{"compound": "an adatom of S on free-standing monolayer MoS2 (2H) under 2% biaxial tension", "method": "r2SCAN+rVV10", "remark": "not checked against measurements", "ΔH_f for q = 0 with α-S as the reservoir [eV]": 1.01, "energy of formation when neutral, molybdenum-rich environment [eV]": 2.38, "energy of formation when neutral, sulfur-rich environment [eV]": 1.01}
{"compound": "adatom of H on free-standing monolayer WSe2 (2H) under 4% biaxial tension", "method": "rev-vdW-DF2", "remark": "depends on the cell's size; the same atoms are lower as another defect; not checked against measurements", "neutral defect formation energy referenced to H2 gas [eV]": 1.63}